Simulation summary

Ta2W2TiC5 [I4/mmm] by DFT (PBEsol) → bulk modulus B 347 GPa
Al3P2As [I-4m2], (100) surface, 9.9 Å film by HSE06@PBE → calculated E_g^dir 1.823 eV
Cd8S4Se3Te [Pm], neutral Te antisite on the Cd site (TeCd) (site 3 of 8), 32-atom supercell, elemental reference states by r2SCAN meta-GGA (remark: doubtful: it includes the strain energy of another functional's geometry) → E_f 3.10 eV
In6AsP2Sb3 [P31m] by r2SCAN meta-GGA → highest zone-center phonon frequency of the computed cell 300.2 cm-1, mixing energy relative to In2PSb and In2AsSb in the P3m1 structure -0.887 meV per atom
YGa2N3 [Cmc2_1] by DFT (PBE) (remark: doubtful: it includes the strain energy of another functional's geometry) → heat of formation -0.71 eV per atom
Mg2GeSiN4 [Pc], neutral Mg-on-Ge antisite, 32-atom cell by DFT (PBE) → average outward displacement of the defect's nearest neighbors 0.155 angstrom, largest host-atom relaxation distance 0.182 angstrom
AlN [Fm-3m], Mg dopant on an Al site (MgAl), site fraction 1/16 by DFT (PBE) → calculated widest DOS gap near the Fermi level E_F 4.382 eV, calculated highest occupied to lowest unoccupied eigenvalue gap 0.000 eV [experimental value: undoped AlN (phase not stated): band gap 5.9 eV (298 K, listed as indirect)]
Al6PSb3As2 [Pm] by r2SCAN meta-GGA → atomic volume 25.6 Å³/atom
Mn2ZnTe3 [P-3m1], neutral Zn vacancy, 24-atom cell, from the pure elements by DFT (PBEsol) → E_f -0.28 eV
CdI2-type FeBr2 [P-3m1], sheet, 1 layer by RPBE (remark: doubtful: it includes the strain energy of another functional's geometry) → heat of formation -0.46 eV per atom
NbWSe4 [Cm], nanosheet, 1-layer slab by DFT-LDA → density of states within about 0.2 eV of the Fermi energy 0.603 states/eV per atom
Ta2WSi6 [C222] by PET-OMat-S (machine-learned potential) → atomic volume 14.3 Å³/atom
Pt4Al3Ge [R3] by PW91 → density of states within about 0.4 eV of the Fermi energy 0.234 states/eV per atom
Bi2OS2, nanosheet by WC → VBM depth below vacuum 5.10 eV
Hf2ZrTiO8 [Pmm2], F substituting for O (site 2 of 6), 1 in 16 by DFT (PBE) → substitution energy 0.67 eV
bcc Fe [Im-3m], (111) surface, 14.6 Å film by DFT (PBEsol) → γ_surf 3.19 J/m^2 [experimental value: Fe (δ, Im-3m): mean surface energy 1.91 J/m² (at melting point, in argon, zero creep)]